magnesium silicofluoride in Fm$\bar{3}$m by DFT (PBEsol) -> conduction-band effective mass 0.57 mₑ
Al$_4$ScP$_3$Se$_3$ in Pmm2 by MACE-MPA-0 (machine-learned potential) -> enthalpy of formation -0.76 eV atom⁻¹